We ran r²SCAN+rVV10 on RbAgMgI4 (I222, orthorhombic) and found that its mean atomic volume is 40.1 Å³ per atom.